Simulation summary

DFT (r2SCAN) run on TiNiCuAl, thin (110)-oriented layer, ~8 Å thick, outermost Al replaced by Co (remark: doubtful) finished: calculated band gap = 0.00 eV